Within r²SCAN+rVV10//rev-vdW-DF2, *SiH3I → *SiH2I + *H on the Co/Si-terminated CoSi2(110) facet (remark: the same calculation in rev-vdW-DF2 missed its lab check; it probably has a faster way to split) is found to have a forward activation barrier from the adsorbed reactant of 0.02 eV and a transition-state energy relative to the gas-phase reactant of -1.70 eV.
the dissociation of adsorbed AlH(CH3)2 into adsorbed Al(CH3)2 and H on Al/Co-terminated CoAl(110) with 6.6 preadsorbed Cl atoms per nm² (supercell area of 0.91 nm²) was studied in optB88-vdW//rev-vdW-DF2 (remark: the same calculation in rev-vdW-DF2 missed its lab check on clean surfaces' barriers), where its forward activation barrier from the adsorbed reactant equals 0.24 eV, its Ea,rev (from separately adsorbed products) equals 0.55 eV and its transition-state energy relative to the gas-phase reactant equals -1.75 eV.
Within r²SCAN+rVV10//rev-vdW-DF2, the reaction Ir(hfac)(CO)2* → Ir(hfac)(CO)* + CO* on Ir(211) precovered with 4.4 Al per nm² (1.82 nm² cell, hfac: hexafluoroacetylacetonate) (remark: the same calculation in rev-vdW-DF2 missed its lab check on clean surfaces' barriers; it may split as it lands) is found to have a forward activation barrier from the adsorbed reactant of 0.34 eV.
the elementary step SiCl4* → SiCl3* + Cl* on the Cl-precovered (8.7 per nm²) Si-terminated NiSi2(111) surface (supercell area of 1.15 nm²) was studied in rev-vdW-DF2 (remark: this method missed its lab check on clean surfaces' barriers; the surface itself rearranges; the barrier may be too high, as the path starts above the reactants' lowest state; the layer rearranges into a higher form than its reference, and a lower one may exist; the barrier may be too low, as DFT didn't follow the whole path), where its forward activation barrier from the adsorbed reactant equals 2.96 eV.